First-principles data

Compound	Space group	Case	Functional	Average volume per atom [Å³ per atom]
Zn3Hg4CdTe8	P3m1	-	Stillinger-Weber (force field)	31.6
AgSrO2	P4/mmm	-	HSE06	14.9
Si5C	P-6m2	-3% axial strain in the [1-100] direction	r²SCAN	16.4
InCd2NaS4	I-42m	-	r²SCAN	26.0